Compound & Space group & System & Functional & Remark & Result \\
\hline
a-In–Ga–Zn–O with cation ratio In:Ga:Zn = 5:1:6 & - & In atom (neighbours O at 2.06, 2.07, 2.13, 2.24 and 2.26 Å; nearest metal Zn at 3.00 Å; 4.82 Å from the defect) at an O vacancy (charge +1; the missing O was bonded to 2 In and 2 Zn; nearest metals In at 2.0 Å, Zn at 2.0 Å, In at 2.5 Å, Zn at 2.7 Å and Zn at 3.1 Å) & LAK on r2SCAN geometries & a learned potential made the glass; it may ionize in a larger cell; this form is never the stable one in HSE06 & net s spin on the atom (in its PAW sphere) 0.006 electrons; net p spin on the atom (in its PAW sphere) 0.002 electrons; net d spin on the atom (in its PAW sphere) 0.000 electrons \\
HNEtMe adsorbed on amorphous SiO2 with 4.1 OH per nm² & - & coverage 0.69 per nm², intact & rev-vdW-DF2//r2SCAN+rVV10 & the same calculation in r2SCAN+rVV10 missed its lab check; one small patch, and a learned potential made the glass; the surface is metastable, as it has a lower form; at best metastable, as a reacted form is lower in r2SCAN+rVV10 & adsorption energy (negative if bound) -1.05 eV \\
CH3C(O)2CHC(CH3)O* → acac* + O* on the Ni(111) surface & - & acac: acetylacetonate & r2SCAN+rVV10//rev-vdW-DF2 & the same calculation in rev-vdW-DF2 missed its lab check & activation barrier from the adsorbed reactant 0.14 eV \\
a-In-Ga-O (cation ratio In:Ga = 2:1) & - & In atom (neighbours O at 2.12, 2.18, 2.26, 2.27, 2.31 and 2.37 Å; nearest metal In at 3.26 Å; 5.87 Å from the defect) at an O vacancy holding one H (charge 0; as H on metal; the missing O was bonded to 2 In and 1 Ga; nearest metals Ga at 1.9 Å, In at 2.2 Å, In at 2.3 Å, In at 3.4 Å and In at 3.5 Å) & r²SCAN & a learned potential made the glass; this form is never the stable one in HSE06 & net s spin on the atom (in its PAW sphere) 0.002 electrons; net p spin on the atom (in its PAW sphere) 0.001 electrons; net d spin on the atom (in its PAW sphere) 0.000 electrons \\
gas-phase dissociative ionization e⁻ + InMe2(iBu) → InMe(iBu) + CH3⁺ + 2 e⁻ & - & - & PBE0-D3(BJ)//ωB97X-D3(BJ) & not checked against measurements & thermochemical threshold energy at 0 K 12.60 eV \\
Cu monomer on Mo(110) with a quarter of the first-layer atoms replaced by Ga & - & - & r2SCAN+rVV10 & the added element's arrangement is assumed & energy change on exchange with a surface atom 0.170 eV \\
W(110), with half a layer of O in threefold hollows (2×1) & - & etch step *W + *OH + HCl(g) → *W-Cl + H2O(g) (HCl turning OH into H2O; once the site has reacted with 1 HCl), 1.13 nm² cell & rev-vdW-DF2//r2SCAN+rVV10 & not checked against measurements & adsorption energy before reaction (negative if bound) -0.46 eV; reaction energy (from the separated reactants to the separated products) -0.16 eV; reaction energy (from the separated reactants to the separated products, at the best site found) -0.41 eV; reaction energy (from the separated reactants to the adsorbed products, before desorption) -0.75 eV \\
second intermediate in the aqueous cleavage of the Si-Si bond of SiH3-SiH3 (a cluster model of silicon) by HO2⁻ (keeping its O-O bond) & - & 3 further explicit waters, etchant at 1 mol/L, associative path; at this point: with the bond broken and a new group on the center & ωB97M-V/SMD//B3LYP-D4 & - & intrinsic atomic orbital charge on the central Si 1.02 e; intrinsic atomic orbital charge on the leaving Si -0.18 e; Si-O Wiberg bond order (new bond) 0.68 \\
P4mm PbZr0.5Ti0.5O3(001) slab between two MoO2-terminated SrMoO3(001) electrodes held at the same potential & - & 17 cation planes thick, ending in PbO, ordered alloy, cubic perovskite SrMoO3 strained to fit the film, abrupt single-domain model & r2SCAN+rVV10 & not checked against measurements; sensitive to spin; carriers spilled into the film in r2SCAN+rVV10, so barriers and fields reflect a pinned band edge, not the interface & electric displacement field in the film's middle 74.5 μC/cm² \\
gas-phase reaction Al(CH3)2I → Al(CH2)I + CH4 & - & - & ωB97M(2)//PBE0-D3(BJ) & the same calculation in ωB97M-V missed its lab check on main-group barriers & activation enthalpy at 298 K (one step) 341.3 kJ/mol \\
Al_4 on bare Si(100)-p(2×2) featuring buckled surface dimers, no passivation & - & lowest heaped or upright form & r2SCAN+rVV10 & - & shortest Al-Al distance within the cluster 2.57 Å; shortest distance to a surface Si atom 2.45 Å; net Hirshfeld spin moment on the cluster 0.0 μB; adhesion energy against the free cluster frozen in this shape (positive if bound) 7.91 eV \\
He–Na pair (neutral atoms, isolated) & - & lowest electronic state found, relative to the separate atoms & scalar-relativistic MP2 & not checked against measurements & interaction energy (0.6 Å apart) 56.42 eV; interaction energy (0.7 Å apart) 37.88 eV; interaction energy (0.8 Å apart) 24.79 eV; interaction energy (0.9 Å apart) 16.03 eV; interaction energy (1 Å apart) 10.34 eV; interaction energy (1.1 Å apart) 6.681 eV \\
a free-standing (011) film of 8 cation layers cut from polar orthorhombic (Pca21) HfO2 & - & polar axis c, bare, faces named by its polarization as cut & PBEsol on r2SCAN+rVV10 geometries & not checked against measurements; the film left that phase as it relaxed, and what it became depends on the search & excess energy per surface area (mean of both faces, relative to the crystal) 1.361 J/m²; energy relative to the bulk monoclinic (P21/c) phase 454.4 meV per cation; vacuum level at the polarization's positive face minus that at its negative face 0.00 eV \\
EtOH adsorbed on bare Ir(111) & - & coverage 0.98 per nm², intact & vdW-DF2 & the same calculation in r2SCAN+rVV10 missed its lab check & adsorption energy (negative if bound) -0.55 eV \\
gas-phase adduct of InCl3 with CH3OH preceding protonolysis to In(CH3O)Cl2 and HCl & - & singlet & ωB97X-D3(BJ) & - & In-Cl distance (bond that the reaction breaks) 2.31 Å; In-Cl Mayer bond order (bond that the reaction breaks) 0.99; H-O distance (bond that the reaction breaks) 0.97 Å; H-O Mayer bond order (bond that the reaction breaks) 0.94; In-O distance (bond that the reaction forms) 2.25 Å; In-O Mayer bond order (bond that the reaction forms) 0.31 \\
H⁻ + TaCl3⁺ ion-pair channel of gas-phase TaHCl3 under electron impact & - & - & PBE0-D3(BJ)//ωB97X-D3(BJ) & not checked against measurements & thermochemical threshold energy at 0 K 9.73 eV \\
5-layer stack of WS2 in AbA BcB CaC BcB AbA stacking & - & sites lettered from the bottom, anions in capitals & rev-vdW-DF2 & not checked against measurements & lattice constant (fixed at the lone layer's) 3.170 Å; interlayer binding energy (per interface) 22.55 meV/Å²; electrostatic potential step (vacuum above minus below) 0.0 mV; out-of-plane 2D polarization (positive upward) 0.000 pC/m \\
bare Ru(0001) & - & reaction MoO2Cl2 → MoOCl2* + O* at a full inhibitor layer of ethanol (bound by EtOH → C2H5O* + ½ H2; 5.7 per nm²), less one molecule per cell,, 1.57 nm² cell, gas at 10 Pa & transition-state theory on r2SCAN+rVV10 & not checked against measurements; from a constrained structure, not a true saddle; the adsorbed precursor is ionized, so this holds only at about one per cell; the inhibitors move aside, over an unknown barrier; the rate leaves out the wait in a deeper state, so may be far too fast; the top may be a constrained point on the way into the layer; with estimated vibrations & log10 of the net rate per site in s⁻¹, ignoring competing reactions (250 °C) 4.1; log10 of the net rate per site in s⁻¹, ignoring competing reactions (400 °C) 3.4; log10 of the net rate per site in s⁻¹, ignoring competing reactions (550 °C) 2.8 \\
glassy InGaZnO4 & - & In atom (bonded to 5 O; 2.59 Å from the defect) at an O vacancy holding two H (charge +2; as one H on metal and a hydroxyl; the missing O was bonded to 2 In and 1 Ga; nearest metals Ga at 1.8 Å, In at 2.1 Å, In at 3.0 Å, Ga at 3.7 Å and Ga at 3.7 Å) & r²SCAN & not checked against measurements; a learned potential made the glass; without the cell's charged background, about 0.2 eV higher per unit of positive charge; with the core hole its sign may differ & initial-state In 1s binding-energy shift (relative to its element's mean in the defect-free film) 0.19 eV; initial-state In 1s binding-energy shift (relative to the same atom without the defect) 0.52 eV \\
ZnO (P63mc) with S on 6.25% of the O sites (2.6×10²¹ cm⁻³) & - & periodic array of neutral dopants, at the undoped r2SCAN lattice, no spin-orbit coupling & TASK on r2SCAN geometries & not checked against measurements & number of free carriers per dopant in the host's bands 0.00 \\
α-Al2O3 & R-3c & Co on Al's site, neutral, 1e20 defects/cm³ & r2SCAN + T-matrix and Boltzmann transport & this method missed its lab check & lattice thermal conductivity at 300 K (perpendicular to c) 36.3 W/(m K); lattice thermal conductivity at 300 K (along c) 37.7 W/(m K) \\
the gas-phase dissociation Co(CO)(NO) → Co(NO) + CO & - & - & CCSD(T)//ωB97X-D3(BJ) & not checked against measurements; some of this molecule's thresholds have a large triples correction; a ground state's spin is unsure; lacks the spin-orbit correction & bond dissociation energy at 0 K 2.12 eV \\
gaseous SiBrI2⁺ & - & singlet, cation of: bromodiiodosilyl radical & ωB97X-D3(BJ) & - & harmonic wavenumber (mode 1 of 6 in ascending order) 84 cm-1; harmonic wavenumber (mode 2 of 6 in ascending order) 96 cm-1; harmonic wavenumber (mode 3 of 6 in ascending order) 181 cm-1; harmonic wavenumber (mode 4 of 6 in ascending order) 226 cm-1; harmonic wavenumber (mode 5 of 6 in ascending order) 550 cm-1; harmonic wavenumber (mode 6 of 6 in ascending order) 585 cm-1 \\
amorphous In-Ga-Zn oxide (In:Ga:Zn = 1:1:2) & - & O atom (neighbours Ga at 1.82 Å (which has 4 O), Zn at 1.93 Å (4 O), In at 2.29 Å (6 O)), defect-free, quenched sample 4, 1 eV broadening, energy scale calibrated to ZnO's measured peak & r2SCAN with half a core hole & not checked against measurements; a learned potential made the glass & peak cross-section of the O K-edge absorption (1st of 2 peaks) 1.08 Mb; peak cross-section of the O K-edge absorption (2nd of 2 peaks) 0.45 Mb \\
Sc–Kr pair (neutral atoms, isolated) & - & lowest electronic state found, head-on collision, by centre-of-mass energy & scalar-relativistic r2SCAN & not checked against measurements & distance of closest approach (at 1 eV) 2.368 Å; distance of closest approach (at 3 eV) 2.045 Å; distance of closest approach (at 10 eV) 1.714 Å; distance of closest approach (at 30 eV) 1.407 Å; distance of closest approach (at 100 eV) 1.076 Å; distance of closest approach (at 300 eV) 0.808 Å \\
bare C54-TiSi2(001) & - & inhibitor layer of aniline (bound by aniline → C6H6N* + H*), 1.57 nm² cell & r2SCAN+rVV10 & this method missed its lab check on layers' densities and losses; the slab has a lower form & reaction energy per added molecule (from 0 to 0.6 per nm²) -1.68 eV; reaction energy per added molecule (from 0.6 to 1.3 per nm²) -1.62 eV; reaction energy per added molecule (from 1.3 to 1.9 per nm²) -1.65 eV; reaction energy per added molecule (from 1.9 to 2.6 per nm²) -1.34 eV; reaction energy per added molecule (from 2.6 to 3.2 per nm²) -1.17 eV; reaction energy per added molecule (from 3.2 to 3.8 per nm²) -1.32 eV \\
Zn/Ta co-doped rocksalt AlN with 33.3% Zn and 16.7% Ta on the cation sites & - & stress-free, one quasi-random Al24Zn16Ta8N48 cell & r2SCAN+rVV10 & - & mean Bader charge of Al 2.53 e; mean Bader charge of Ta 2.62 e; mean Bader charge of Zn 1.19 e; mean Bader charge of N -2.10 e \\
Mo monomer on Cu(111) with a quarter of the first-layer atoms replaced by In & - & - & r2SCAN+rVV10 & not checked against measurements; functionals disagree on its spin; the added element's arrangement is assumed & hopping diffusion barrier in the easiest direction 0.457 eV; barrier for exchange with a surface atom 1.052 eV \\
Si0.5Ge0.5(100)(2×1) at 1 ML H coverage (one H on each dimer atom) & - & SiH4 adsorbed, 1.22 nm² cell & transition-state theory on HSE06-D3(BJ)//r2SCAN+rVV10 & not checked against measurements; one random arrangement of the alloy & Arrhenius activation energy of molecular desorption (250 °C) 0.20 eV; log10 of the rate constant of molecular desorption in s⁻¹ (150 °C) 11.3; log10 of the rate constant of molecular desorption in s⁻¹ (250 °C) 11.8; log10 of the rate constant of molecular desorption in s⁻¹ (350 °C) 12.1; log10 of the rate constant of molecular desorption in s⁻¹ (450 °C) 12.3 \\
oxygen vacancy in amorphous In–Ga–Zn–O (In:Ga:Zn = 3:1:1) & - & 168-atom sample no. 3 & DD-PBE0 + transition-state theory with r2SCAN prefactors & a learned potential made the glass; not checked against measurements; the highest saddle's energy is only estimated & activation energy of the defect's diffusivity (charge +2, 100 to 400 °C) 1.40 eV; log10 of the diffusivity's Arrhenius prefactor in cm²/s (charge +2, 100 to 400 °C) -1.0 \\
Al/Ta co-substituted Pca2₁ Hf0.5Zr0.5O2 (Al on 6.25% of cation sites, Ta on 6.25% of cation sites) & - & stress-free, one quasi-random Hf14Zr14Al2Ta2O64 cell, uniform polarization reversal through the tetragonal structure & GGA-PBEsol & the same calculation in r2SCAN+rVV10 missed its lab check; the tetragonal structure is distorted; real films switch at far lower fields & intrinsic coercive field from the path's steepest slope (forward) 11.1 MV/cm; intrinsic coercive field from the path's steepest slope (backward) 12.4 MV/cm \\
GaAs (gallium arsenide) & F-43m, cubic & under a constant hydrostatic pressure of 8 GPa, in tension along [100], other stresses relaxed, stress and strain counted from the hydrostatic state & RPBE & - & true tensile stress (at 1% tensile strain) 0.80 GPa; true tensile stress (at 2.5% tensile strain) 2.07 GPa; true tensile stress (at 5% tensile strain) 4.29 GPa; true tensile stress (at 7.5% tensile strain) 6.67 GPa; true tensile stress (at 10% tensile strain) 9.07 GPa; true tensile stress (at 12.5% tensile strain) 11.5 GPa \\